Simulation summary

* CsYbGaSe$_{3}$(010) slab (#63): DFT-r2SCAN surface energy 0.23 J/m2